DFT results

gas-phase dissociative electron attachment e⁻ + Ru(EtCp)(CO) → Ru(CO) + EtCp⁻ | B2GP-PLYP-D3(BJ)//ωB97X-D3(BJ) (remark: not checked against measurements) | thermodynamic threshold (T = 0 K): 2.08 eV
reaction Al(CH₃)Br₂* → AlBr₂* + CH₃* on Al-terminated γ-TiAl(110) | harmonic transition-state theory on optB88-vdW//rev-vdW-DF2 (remark: the same calculation in rev-vdW-DF2 missed its lab check on barriers) | log10 of the forward rate constant in s⁻¹ at 200 °C: 8.7 | log10 of the forward rate constant in s⁻¹ at 300 °C: 9.3 | log10 of the forward rate constant in s⁻¹ at 400 °C: 9.8 | log10 of the site-normalized backward rate constant in s⁻¹ at unit coverages, 300 °C: 10.9 | log10 of the reactive sticking coefficient at 300 °C: 0.0
HgTaS2 [R-3m], r2SCAN structure | r²SCAN (remark: without dispersion, so weakly bound layers or chains may lie too far apart; the lattice has imaginary phonons at 295 K in one or more functionals) | ⟨vF⟩: 5.89 ×10⁵ m/s
dissociative electron attachment to gas-phase SnS producing Sn⁻ and S | CCSD(T)//ωB97X-D3(BJ) (remark: not checked against measurements) | thermodynamic threshold (T = 0 K): 3.58 eV
β-Si₃N₄(0001) with surface densities of 6.0 nm⁻² for NH₂ and 6.0 nm⁻² for NH, band of the symmetric C-H stretch of CH3 bonded to C (3 modes per cell) at the reacting site after the step N-H* + Hf(NEtMe)4 → N-Hf(NEtMe)3* + HNEtMe, A_cell = 1.5 nm² | GGA-PBEsol (remark: such values missed their lab check in r2SCAN+rVV10; the product may have lower forms) | harmonic freq. (intensity-weighted avg.): 2940 1/cm
gaseous tris(dimethylamido)aluminium (Al(NMe2)3), Al atom (bonded to 3 N), single molecule in vacuum | r2SCAN on r2SCAN+rVV10 geometries | Bader charge on Al in the ground state: 2.36 e | Bader charge on core-ionised Al, counting the hole's positive charge: 2.58 e
gas-phase dissociative ionization e⁻ + InMe2(SMe) → InMe(SMe) + CH3⁺ + 2 e⁻ | CCSD(T)//ωB97X-D3(BJ) (remark: not checked against measurements) | thermodynamic threshold (T = 0 K): 12.49 eV
CH3F adsorbed on Al/Co-terminated CoAl(110) | RPBE//rev-vdW-DF2 (remark: the same calculation in rev-vdW-DF2 missed its lab check) | Ead (negative = bound): 0.10 eV | ΔEf (vs. CH₄(g), HF(g), H₂(g)): 1.30 eV
hydrogen loss from adsorbed CH₃CH (CH₃CH* → CH₂CH* + H*) on the Mo/Si-terminated (110) slab of tetragonal MoSi₂ | optB88-vdW//rev-vdW-DF2 (remark: not checked against measurements) | ΔE of reaction with adsorbates at infinite separation: 0.14 eV
MoOCl4 adsorbed on Si(100)-(2×1), with one H on each dimer atom, coverage 0.85 per nm², intact | ωB97M-V//r2SCAN+rVV10 (remark: not checked against measurements; partly dissociated, with a bond stretched by over 18%; at best metastable, as a reacted form is lower in r2SCAN+rVV10; a bond of the surface opens) | energy of adsorption, negative when adsorption is favorable: -2.15 eV
gaseous Rh(acac)2, name: bis(acetylacetonato)rhodium | ωB97M-V//ωB97X-D3(BJ) (remark: not checked against measurements; a ground state's spin is unsure) | AIE: 7.52 eV
GaN in the wurtzite structure, monodomain (0001) layer at a biaxial strain of -3% | LDA (remark: not checked against measurements) | effective piezoelectric coefficient d33,f of a clamped film along the film normal: 1.10 pm/V
the aqueous conversion of [Co(C2H7NO)(H2O)4]²⁺ (octahedral, quartet, ligand bound by 1 alcohol OH and 1 amine N, protonated at coordinated alcohol O) to [Co(C2H7NO)(H2O)5]²⁺ (octahedral, quartet, ligand bound by 1 amine N, protonated at alcohol O), balanced by liquid water; ligand, in any protonation state: ethanolamine | r2SCAN-D4/SMD//B3LYP-D4 with no outer waters (remark: not checked against measurements) | standard Gibbs free energy change at 25 °C: 18.1 kJ mol⁻¹
CCHCH(C)O adsorbed on the Ru (0001) facet | rev-vdW-DF2 (remark: this method missed its lab check) | ΔEf (vs. CH₄(g), H₂O(g), H₂(g)): 4.49 eV
Ag [Fm-3m, no. 225], F bound to a monovacancy, F coordination: 12 Ag, incl. E_f(vacancy), F source: HF, H₂ released | RPBE on rescaled r2SCAN geometries (remark: not checked against measurements; it has a very soft mode at the vacancy, so its vibrations are rough) | solution energy including r2SCAN zero-point energy: 1.24 eV
bare anatase TiO2(101), surface Ti atom (bonded to 5 O, and to Cl of the adsorbate; 0.5 Å below the adsorbate-free surface's top heavy atom; one of 3 alike) beside the adsorbed product of the step HfCl3* → HfCl2* + Cl* (earlier: HfCl4 dissociates at its bond to Cl), coverage 0.86 per nm² | r2SCAN+rVV10 (remark: the product may have lower forms) | shortest Ti-O bond distance: 1.82 Å | length of the longest titanium–oxygen bond: 2.15 Å | Ti–Cl bond length to the adsorbate: 2.22 Å